Within PBE, a 2H-germanium(11$\bar{2}$0) slab (hydrogen-terminated film, 8.1 Å thick) is found to have a surface energy referenced to the bulk and molecular H$_{2}$ of 0.309 J m-2.
The (001) facet of Si (silicon) (hydrogen-terminated film, 16.3 Å thick) was studied in PET-MAD-S 1.6 (machine-learned potential), where its surface energy referenced to the bulk and molecular H$_{2}$ equals 0.604 J m-2.
an ordered Si$_{0.5}$Ge$_{0.5}$(10$\bar{1}$0) slab (#166) (hydrogen-terminated film, 4.6 Å thick) was studied in PBEsol, where its surface energy referenced to the bulk and molecular H$_{2}$ equals 0.342 J m-2.
a 2H-silicon carbide(10$\bar{1}$0) slab (#186) (hydrogen-terminated film, 13.4 Å thick) was studied in PBEsol (remark: doubtful: it includes the strain energy of another functional's geometry), where its surface energy referenced to the bulk and molecular H$_{2}$ equals -0.001 J m-2.
The (010) surface of SnSi3 (Fmm2) (9.6 Å film, hydrogen-capped) was studied in PBE (remark: doubtful: it includes the strain energy of another functional's geometry), where its surface energy referenced to the bulk and molecular H$_{2}$ equals 0.279 J m-2.
Within PBE, a Ge3 Si2 Sn1(100) slab (#119) (hydrogen-terminated film, 4.0 Å thick) is found to have a surface energy referenced to the bulk and molecular H$_{2}$ of 0.151 J m-2.
Within PBE, an ordered Ge$_{0.25}$Si$_{0.75}$(11$\bar{2}$0) slab (#156) (hydrogen-terminated film, 7.7 Å thick) (remark: doubtful: it includes the strain energy of another functional's geometry) is found to have a surface energy referenced to the bulk and molecular H$_{2}$ of 0.181 J m-2.
The (110) surface of zinc-blende SnC (F-43m) (10.7 Å film, hydrogen-capped) was studied in WC (remark: doubtful: it includes the strain energy of another functional's geometry), where its surface energy referenced to the bulk and molecular H$_{2}$ equals -0.302 J m-2.
Within PBEsol, an ordered Sn$_{0.5}$Ge$_{0.5}$(0001) slab (#166) (hydrogen-terminated film, 7.2 Å thick) (remark: doubtful: it includes the strain energy of another functional's geometry) is found to have a surface energy referenced to the bulk and molecular H$_{2}$ of 0.424 J m-2.
Within PBEsol+D3(BJ), an alpha-tin(311) slab (#227) (hydrogen-terminated film, 10.0 Å thick) (remark: doubtful: it includes the strain energy of another functional's geometry) is found to have a surface energy referenced to the bulk and molecular H$_{2}$ of 0.685 J m-2.
Within PBE, an ordered Sn$_{0.5}$Ge$_{0.25}$Si$_{0.25}$(11$\bar{2}$0) slab (#160) (hydrogen-terminated film, 6.4 Å thick) (remark: doubtful: it includes the strain energy of another functional's geometry) is found to have a surface energy referenced to the bulk and molecular H$_{2}$ of 0.360 J m-2.
an ordered Si$_{0.5}$Sn$_{0.5}$(11$\bar{2}$0) slab (#156) (hydrogen-terminated film, 4.2 Å thick) was studied in PET-MAD-S 1.6 (machine-learned potential), where its surface energy referenced to the bulk and molecular H$_{2}$ equals 0.384 J m-2.